| Formula | Symmetry | Case | lab value | Method | Remark | Calculated band gap [eV] |
|---|---|---|---|---|---|---|
| LaPd5Al2 | I4/mmm | - | - | PBEsol+SOC | - | 0.00 |
| Ge₁₁C₅ | P3m1 | - | - | SOGGA | - | 0.00 |
| MgRuO₄ | Pnc2 | under biaxial strain of +0.8% in the (001) plane | - | SCAN | - | 0.00 |
| RbK5P2 | P3m1 | - | - | HSE | - | 0.75 |
| Y₂AuAg | Amm2 | - | - | HSEsol | - | 0.00 |
| Zn₆S₃Se₂Te | R3m | - | - | vdW-DF2 | - | 0.34 |
| Li₃POSe₃ | Cm | - | - | DD-PBE0 | - | 3.75 |
| indium monoselenide | C2/m | under biaxial strain of -0.75% in the (100) plane | unstrained InSe (ε and β): band gap 1.25 eV (298 K, direct, approximate) | r2SCAN+rVV10 | doubtful: it relaxed to a cell whose proportions differ from the given one's by over 8% | 1.18 |
| FrAuSe | Cmcm | - | - | PBE0 | - | 2.82 |
| Mg₂LiInS₄ | I-42m | - | - | HSE | - | 3.84 |
| rhombohedral indium zinc sulfide | R3m | under biaxial strain of +0.5% in the (0001) plane | unstrained ZnIn2S4 (R3m): band gap 2.86 eV (300 K, direct, allowed, optical) | DD-RSH-CAM | - | 1.51 |
| Cs2Li2HfSe4 | C222 | - | - | evGW0@r2SCAN | - | 4.51 |